Computed values

Calculations on barium monoxide (P6$_{3}$/mmc) with PBEsol yield a theoretical direct band gap of 2.159 eV. In the lab, BaO (NaCl type, Fm-3m) shows a smallest direct gap of 3.98 eV (single crystal, 2 K, direct gap at X point).